crystal	case	theory	remark	result
bare AlN (101̄0) substrate	F atom (in C4F3; bonded to C; F-C 1.30 Å) of reacted hexafluorobutadiene (split into 3 × F (on Al) and C4F3 (on Al and N)), surface concentration Γ = 1.08 nm⁻²	r2SCAN ΔSCF on r2SCAN+rVV10 geometries	its lab check passed, but had no case like this; other products may be lower	F 1s core-level binding energy (CLBE, from the surface's pre-adsorption vacuum level, aligned to one measured peak) 691.96 eV
antipolar orthorhombic (Pbca) HfO2 with Ca on 6.25% of the cation sites and compensating vacancies on 3.12% of the O sites	clamped to the polar phase's (001) plane at 0% biaxial strain, in its own lowest orientation, one quasi-random Hf30Ca2O62 cell	DFT-LDA	not checked against measurements	relative energy with respect to the ferroelectric Pca2_1 film -17.6 meV per formula unit